Calculations on a two-dimensional crystal of Mo3Se4 with SCAN yield a work function of 4.87 eV. With RPBE, we obtain for a two-dimensional crystal of HfVS4 a work function of 5.98 eV. With PBE+D3, we obtain for a two-dimensional crystal of LaI2 (isotropic in-plane strain of +3.2%) a work function of 3.85 eV. With DFT (LDA), we obtain for a two-dimensional crystal of TiSSe (remark: doubtful) a work function of 5.75 eV. Calculations on a two-dimensional crystal of VSnSe4 with DFT-PBE yield a work function of 5.39 eV. Calculations on a two-dimensional crystal of CoMoS2Se2 with DFT-PBEsol yield a work function of 4.96 eV. Calculations on a two-dimensional crystal of VS2 (isotropic in-plane strain of +1.2%) with PW91 yield a work function of 5.60 eV. Calculations on a two-dimensional crystal of In2PbGeI2 with DFT-PBEsol (remark: doubtful) yield a work function of 4.90 eV. With DFT-PBE, we obtain for a two-dimensional crystal of HfSnS2Se2 (isotropic in-plane strain of +0.8%) a work function of 6.21 eV. Calculations on a two-dimensional crystal of VHfS2Se2 with DFT-HSE06 (remark: doubtful: this k-mesh is coarse for a metal) yield a work function of 5.97 eV. Calculations on a two-dimensional crystal of PdNb2Te6 (isotropic in-plane strain of +0.75%) with rev-vdW-DF2 yield a work function of 4.86 eV. Calculations on a sheet of Sn2Se3Te with DFT-PBEsol (remark: doubtful) yield a work function of 5.59 eV. Calculations on a sheet of Sb2TaNbSe8 with DFT-PBEsol yield a work function of 5.21 eV. Calculations on a two-dimensional crystal of VFeI6 with DFT-PBEsol yield a work function of 5.44 eV. With PBE+rVV10L, we obtain for a two-dimensional crystal of MoTaS2Te2 (remark: doubtful) a work function of 4.82 eV. Calculations on a two-dimensional crystal of VAsI with DFT-PBE (remark: doubtful) yield a work function of 4.46 eV. Calculations on a two-dimensional crystal of Si with r2SCAN+D4 (remark: doubtful) yield a work function of 4.68 eV. With DFT-PBE, we obtain for a two-dimensional crystal of TiReS4 a work function of 5.79 eV. Calculations on a two-dimensional crystal of TaAsCl (uniaxially strained by +0.8% along a shortest lattice vector) with DFT-PBE (remark: doubtful: the cells may differ in a second way, such as a distortion that only some of them made, so their differences needn't come from the stated change) yield a work function of 5.05 eV. Calculations on a sheet of MnCrO4 (on the lattice of FeCrO4) with WC yield a work function of 7.18 eV. Calculations on a sheet of Ti2Te3S (-3% biaxial strain in its plane) with WC (remark: doubtful) yield a work function of 4.91 eV. Calculations on a two-dimensional crystal of ordered Hf0.5Ti0.5Se2 with AM05 yield a work function of 5.25 eV. With PBE+SOC, we obtain for a two-dimensional crystal of TiMo3Se4Te4 (remark: doubtful) a work function of 5.24 eV. Calculations on a sheet of W4STe7 with DFT-PBE yield a work function of 4.35 eV. Calculations on a two-dimensional crystal of Sr2CuO2I2 with DFT-PBEsol yield a work function of 6.30 eV. Calculations on a two-dimensional crystal of Ga2PbGeI2 with DFT-PBE (remark: doubtful) yield a work function of 4.74 eV. Calculations on a sheet of Ta2Nb2TeSe7 with DFT (LDA) (remark: doubtful) yield a work function of 5.10 eV. Calculations on a sheet of SnWS2Se2 with DFT (LDA) yield a work function of 5.81 eV. Calculations on a two-dimensional crystal of TiSnTaSe6 (keeping the TiSnTaS6 lattice) with DFT-r2SCAN yield a work function of 5.08 eV. With DFT-PBE, we obtain for a two-dimensional crystal of TaWS4 (isotropic in-plane strain of +1.2%) a work function of 5.87 eV. With DFT (LDA), we obtain for a sheet of NbSe2 a work function of 5.77 eV. With DFT-PBEsol, we obtain for a two-dimensional crystal of Ti2MoReSeS7 (remark: doubtful) a work function of 5.78 eV.